{"compound": "Al2B2P3Sb", "space_group": "No. 160", "method": "PET-OMAD-S (machine-learned potential)", "elastic tensor component C44 [GPa]": 43.35, "polycrystalline Poisson's ratio ν (Hill average)": 0.265, "Vickers hardness H_V from an empirical formula [GPa]": 8.155, "speed of sound (longitudinal, polycrystalline) [km s⁻¹]": 7.000, "polycrystalline transverse sound velocity [km s⁻¹]": 3.959, "Θ_D (elastic) [K]": 505.0}
{"compound": "CsCdSbCl6", "space_group": "P312", "method": "PET-OMat-S (machine-learned potential)", "elastic tensor component C44 [GPa]": 4.84, "polycrystalline Poisson's ratio ν (Hill average)": 0.339, "speed of sound (longitudinal, polycrystalline) [km s⁻¹]": 2.587, "polycrystalline transverse sound velocity [km s⁻¹]": 1.277, "Θ_D (elastic) [K]": 128.4}
{"compound": "Mg2Zn3", "space_group": "No. 166", "method": "PET-OMat-S (machine-learned potential)", "elastic tensor component C44 [GPa]": 21.10, "polycrystalline Poisson's ratio ν (Hill average)": 0.332, "speed of sound (longitudinal, polycrystalline) [km s⁻¹]": 3.992, "polycrystalline transverse sound velocity [km s⁻¹]": 2.004, "Θ_D (elastic) [K]": 255.4}
{"compound": "CdAl2Te4", "space_group": "No. 111", "method": "PET-MAD-S 1.6 (machine-learned potential)", "elastic tensor component C44 [GPa]": 19.91, "polycrystalline Poisson's ratio ν (Hill average)": 0.284, "speed of sound (longitudinal, polycrystalline) [km s⁻¹]": 3.350, "polycrystalline transverse sound velocity [km s⁻¹]": 1.839, "Θ_D (elastic) [K]": 190.6}
{"compound": "TiCoAl", "space_group": "No. 107", "method": "EAM (force field)", "remark": "doubtful: it relaxed to a cell whose proportions differ from the given one's by over 8%", "elastic tensor component C44 [GPa]": 63.49, "polycrystalline Poisson's ratio ν (Hill average)": 0.321, "speed of sound (longitudinal, polycrystalline) [km s⁻¹]": 5.731, "polycrystalline transverse sound velocity [km s⁻¹]": 2.941, "Θ_D (elastic) [K]": 397.4}
{"compound": "HgGa2Se2", "space_group": "No. 166", "method": "PET-OMAD-S (machine-learned potential)", "remark": "doubtful: it relaxed to a cell whose proportions differ from the given one's by over 8%", "elastic tensor component C44 [GPa]": 4.51, "polycrystalline Poisson's ratio ν (Hill average)": 0.266}
{"compound": "Ca3NSb", "space_group": "No. 194", "method": "PET-MAD-S 1.6 (machine-learned potential)", "elastic tensor component C44 [GPa]": 13.56, "polycrystalline Poisson's ratio ν (Hill average)": 0.239}
{"compound": "TaNb2Bi3", "space_group": "No. 109", "method": "DFT (PBEsol)", "elastic tensor component C44 [GPa]": 52.97, "polycrystalline Poisson's ratio ν (Hill average)": 0.318, "speed of sound (longitudinal, polycrystalline) [km s⁻¹]": 3.945, "polycrystalline transverse sound velocity [km s⁻¹]": 2.038, "Θ_D (elastic) [K]": 241.1}
{"compound": "Ti2ZrN3", "space_group": "No. 139", "method": "PET-OMAD-S (machine-learned potential)", "elastic tensor component C44 [GPa]": 110.0, "polycrystalline Poisson's ratio ν (Hill average)": 0.255, "speed of sound (longitudinal, polycrystalline) [km s⁻¹]": 8.471, "polycrystalline transverse sound velocity [km s⁻¹]": 4.861, "Θ_D (elastic) [K]": 739.9}
{"compound": "YPtInAl4", "space_group": "P4/mmm", "method": "SevenNet-l3i5 (machine-learned potential)", "elastic tensor component C44 [GPa]": 27.72, "polycrystalline Poisson's ratio ν (Hill average)": 0.351, "speed of sound (longitudinal, polycrystalline) [km s⁻¹]": 4.647, "polycrystalline transverse sound velocity [km s⁻¹]": 2.225, "Θ_D (elastic) [K]": 277.5}
{"compound": "GaAlSb2", "space_group": "No. 122", "method": "PET-MAD-S 1.6 (machine-learned potential)", "elastic tensor component C44 [GPa]": 35.46, "maximum phonon frequency at Γ (simulation cell) [cm-1]": 313.1, "polycrystalline Poisson's ratio ν (Hill average)": 0.272, "Vickers hardness H_V from an empirical formula [GPa]": 4.063, "speed of sound (longitudinal, polycrystalline) [km s⁻¹]": 4.215, "polycrystalline transverse sound velocity [km s⁻¹]": 2.360, "experiment": "Al0.5Ga0.5Sb (alloy, F-43m): Knoop hardness = 335 kgf/mm² (polycrystal)"}
{"compound": "Sr2MgZn", "space_group": "No. 99", "method": "PET-OMAD-S (machine-learned potential)", "elastic tensor component C44 [GPa]": 13.36, "polycrystalline Poisson's ratio ν (Hill average)": 0.239, "speed of sound (longitudinal, polycrystalline) [km s⁻¹]": 3.322, "polycrystalline transverse sound velocity [km s⁻¹]": 1.946, "Θ_D (elastic) [K]": 201.9}